DFT results

According to r2SCAN+rVV10, Fd-3m Fe3O4(100) grown on Fm-3m TiN(100) has an interfacial work of separation of 3.16 J/m², a smallest cross-interface atomic separation of 1.89 Å and a ΔΦ (Fe3O4 relative to TiN) of 2.08 eV.
According to r2SCAN+rVV10, PbI2 on SnS has an adhesion energy of 12.2 meV/Å², a d_interlayer of 3.56 Å and a dipole-induced potential step at the interface of -0.0729 eV.
According to DFT-r2SCAN, Nb2Mo (I4/mmm) has a V/N of 17 Å³/atom.
At the r2SCAN+rVV10 with HSE06 band edges level, Fd-3m ZnRh2O4(110) on F-43m InP(110) shows a valence band offset Ev(ZnRh2O4) − Ev(InP) of -0.655 eV and a conduction band offset Ec(ZnRh2O4) − Ec(InP) of 0.897 eV.
According to DFT-r2SCAN, Ge3 Hf5 (No. 193) has a V/N of 19 Å³/atom.
At the r2SCAN with HSE06 band edges level, a-HfO2 with a Ru3Tc overlayer (remark: a learned potential made the glass; doubtful) shows a hole barrier height of 3.53 eV.
According to DFT-r2SCAN, Hf2 Se1 (No. 194) has a V/N of 21 Å³/atom.
At the r2SCAN+rVV10 level, Fm-3m CaO(100) grown on P4_2/mnm MgTa2O6(100) shows an interfacial work of separation of 0.395 J/m², a smallest cross-interface atomic separation of 2.61 Å and an interfacial dipole shift of -0.495 eV.